r2SCAN meta-GGA run on orthorhombic zinc indium aluminum oxide (ZnInAlO4) (space group Imma, #74) finished: formation enthalpy = -2.3 eV atom⁻¹
WC run on triclinic ordered AlAs0.2P0.4Sb0.4 (space group P1, #1) (remark: doubtful: it includes the strain energy of another functional's geometry) finished: formation enthalpy = -0.4 eV atom⁻¹
vdW-DF run on monoclinic tin platinum sulfide (SnPtS4) (space group C2/m, #12) finished: formation enthalpy = -0.5 eV atom⁻¹
PET-MAD-S 1.6 (machine-learned potential) run on monoclinic Ga4Al2SbP2N3 (space group Pm, #6) finished: formation enthalpy = -0.4 eV atom⁻¹
DFT (PBE) run on orthorhombic lanthanum yttrium niobium oxide (LaY2NbO7) (space group Cmcm, #63) (remark: doubtful: it includes the strain energy of another functional's geometry) finished: formation enthalpy = -3.4 eV atom⁻¹
DFT (PBEsol) run on monoclinic ordered Mg0.25Zn0.375Cd0.375O (space group Pm, #6) finished: formation enthalpy = -1.6 eV atom⁻¹
SCAN run on Cs2TiF6 (space group P-3m1) (remark: doubtful: it includes the strain energy of another functional's geometry) finished: formation enthalpy = -3.6 eV atom⁻¹
TPSS run on LiSbS2 (space group C2/c) (remark: doubtful: it includes the strain energy of another functional's geometry) finished: formation enthalpy = -0.7 eV atom⁻¹
MACE-MPA-0+D3(BJ) (machine-learned potential) run on tetragonal lanthanum copper oxysulfide (space group P4/nmm, #129) finished: formation enthalpy = -2.2 eV atom⁻¹
r²SCAN+rVV10 run on monoclinic yttrium titanium nickel oxide (Y2TiNiO6) (space group P21/c, #14) (remark: doubtful: it includes the strain energy of another functional's geometry) finished: formation enthalpy = -3.3 eV atom⁻¹
DFT-LDA run on monoclinic tantalum tin selenide (TaSnSe4) (space group P2/m, #10) (remark: doubtful: it includes the strain energy of another functional's geometry) finished: formation enthalpy = -0.5 eV atom⁻¹
DFT (PBEsol) run on monoclinic ordered Ta0.5Nb0.5N (space group Pc, #7) finished: formation enthalpy = -1.3 eV atom⁻¹